{"formula": "trigonal BaSrSeSO8", "sg": "P3m1, trigonal", "case": "-0.5% biaxial strain in the (10-10) plane", "xc": "PET-OMAD-S (machine-learned potential)", "average volume per atom [A^3/atom]": 18}
{"formula": "orthorhombic LiCuZn2", "sg": "Immm, orthorhombic", "xc": "HSE06", "average volume per atom [A^3/atom]": 13}